First-principles data

crystal, symmetry, system, functional, remark, result
orthorhombic LaPtAuAl5, "Imm2, #44", -, MS0, -, density of states within about 0.4 eV of the Fermi energy 0.293 states/eV per atom
orthorhombic WAlO4, "Cmmm, #65", "point defect La_{W}, 1 out of 4", r²SCAN, "doubtful: the average over energy may be far from the value at the Fermi level itself, and can even change the other way", density of states within about 0.4 eV of the Fermi energy 0.119 states/eV per atom
La2Ir4GaSi3, C222, "Gd substituting for La, 1 in 6", r²SCAN, -, density of states within about 0.4 eV of the Fermi energy 0.509 states/eV per atom; spin polarisation in the vicinity of the Fermi level -0.63 %; cell spin magnetic moment 7.273 Bohr magnetons; maximum site-projected spin moment 7.129 Bohr magnetons
orthorhombic SrMgInAl2, "Imm2, #44", "point defect Al_{Mg} (q = 0), supercell of 25 atoms", r2SCAN+D3(BJ), -, density of states within about 0.4 eV of the Fermi energy 0.247 states/eV per atom
YNi2Al2, I4/mmm, -, r²SCAN, -, density of states within about 0.4 eV of the Fermi energy 0.696 states/eV per atom
cubic PdPt3Cu4, "Im-3m, #229", -, HSE12s, "doubtful: the average over energy may be far from the value at the Fermi level itself, and can even change the other way", density of states within about 0.4 eV of the Fermi energy 0.574 states/eV per atom
PtAu, P4/nmm, "neutral N interstitial, 36-atom cell", HISS, -, density of states within about 0.4 eV of the Fermi energy 0.404 states/eV per atom
tetragonal Mg5Ag4Cu, "P4/mmm, #123", "point defect V_{Mg} (q = 0) (site 3 of 3), supercell of 40 atoms", GGA-PBEsol, -, density of states within about 0.4 eV of the Fermi energy 0.297 states/eV per atom
hexagonal PdCu3, "P63/mmc, #194", "point defect H_{i} (q = 0), supercell of 24 atoms", r2SCAN+rVV10, -, density of states within about 0.4 eV of the Fermi energy 0.284 states/eV per atom
tetragonal TaVSi2As2, "P4mm, #99", "point defect W_{V}, 1 out of 4", GGA-PBEsol, -, density of states within about 0.4 eV of the Fermi energy 0.294 states/eV per atom
SrAgO2, P4/mmm, -, BEEF-vdW, -, density of states within about 0.4 eV of the Fermi energy 0.189 states/eV per atom
AgCu2SbSe4, I-42m, "neutral Ag-on-Se antisite, 32-atom cell", SG4, -, density of states within about 0.4 eV of the Fermi energy 0.288 states/eV per atom
Mg3HfAu4, P4/mmm, -, r2SCAN+rVV10, -, density of states within about 0.4 eV of the Fermi energy 0.431 states/eV per atom
Ba7Al13, P-3m1, "Ga substituting for Al (6-fold site), 1 in 26", HSE, -, density of states within about 0.4 eV of the Fermi energy 0.373 states/eV per atom
tetragonal Nb2Au, "P4/nmm, #129", -, HSE, -, density of states within about 0.4 eV of the Fermi energy 0.595 states/eV per atom
orthorhombic Ti2Ru3Ir3Al4, "Imm2, #44", -, rev-vdW-DF2, -, density of states within about 0.4 eV of the Fermi energy 0.275 states/eV per atom
Ca2LaRh, Cmcm, -, HSE, -, density of states within about 0.4 eV of the Fermi energy 0.606 states/eV per atom
tetragonal Mg5Pd, "P4/mmm, #123", "point defect Mg_{Pd} (q = 0), supercell of 24 atoms", r2SCAN+SOC, -, density of states within about 0.4 eV of the Fermi energy 0.360 states/eV per atom
Zn7Al, C2/m, "neutral Zn vacancy (next to 4 Al and 8 Zn), 32-atom cell", GGA-PBEsol, -, density of states within about 0.4 eV of the Fermi energy 0.324 states/eV per atom
tetragonal ScVAu4, "P4/mmm, #123", -, GGA-PBEsol, -, density of states within about 0.4 eV of the Fermi energy 0.553 states/eV per atom; spin polarisation in the vicinity of the Fermi level 40.38 %; maximum site-projected spin moment 1.526 Bohr magnetons
Ni3S4, I41/amd, "Mn substituting for Ni (4-fold site), 1 in 12", LAK, -, density of states within about 0.4 eV of the Fermi energy 0.525 states/eV per atom
rhombohedral Ti2NAs, "R3m, #160", -, r²SCAN, -, density of states within about 0.4 eV of the Fermi energy 0.260 states/eV per atom
tetragonal TiMoAl4, "I-4m2, #119", "point defect V_{Mo} (q = 0), supercell of 48 atoms", SG4, -, density of states within about 0.4 eV of the Fermi energy 0.572 states/eV per atom
monoclinic Ca3Mg3In8, "C2/m, #12", "point defect V_{Ca} (q = 0) (17-fold site), supercell of 28 atoms", r2SCAN+SOC, -, density of states within about 0.4 eV of the Fermi energy 0.325 states/eV per atom